Compound & Case & Theory & Remark & Magnetic moment at the Mn solute site [μB] \\
\hline
fcc Cu Σ5 (210)[001] symmetric tilt grain boundary with Mn segregant & substituting for Cu, 1.17 solute atoms per nm² & DFT-PBEsol & - & 3.79 \\
Mn solute at the Σ9 (114)[1-10] STGB in bcc Mo & substituting for Mo, 4.75 solute atoms per nm² & DFT-PBEsol & the functionals differ on the solute's moment & 0.00 \\
hcp Ru (10-13)[1-210] symmetrical tilt grain boundary containing Mn & substituting for Ru, 2.25 solute atoms per nm² & DFT-PBEsol & - & 2.23 \\